Computed values

According to DFT (r2SCAN), monoclinic Y3CoAl3 (C2/m) has a maximum on-site magnetic moment of 1.22 Bohr magnetons, a net magnetization of 0.00 T, an abs((N_↑ − N_↓)/(N_↑ + N_↓)) at E_F of 0.00 % and an energy of the lowest non-ferromagnetic order relative to the ferromagnetic state of -13 meV per magnetic atom.